First-principles data

Calculations on GdCo2Pb9 in P6/mmm, No. 191 with PBE+U yield a maximum local spin moment of 7.160 Bohr magnetons.
Calculations on CsCrP2Se7 in C2 (+1% uniaxial strain along [100]) with r²SCAN yield a maximum local spin moment of 2.990 Bohr magnetons.